Computed values

## tetragonal YMgFe2 [P4/nmm]
r²SCAN results
atomic volume: 20 Å³/atom

## hexagonal AlHTe [P6_3/mmc]
r2SCAN+rVV10 results
atomic volume: 21 Å³/atom

## monoclinic CaFeO3 [P2_1/c]
HSE results
atomic volume: 11 Å³/atom

## orthorhombic RbTiCdAs2 [Imma]
r²SCAN results
remark: the magnetic order is undecided
net magnetization: 0.2 μB per atom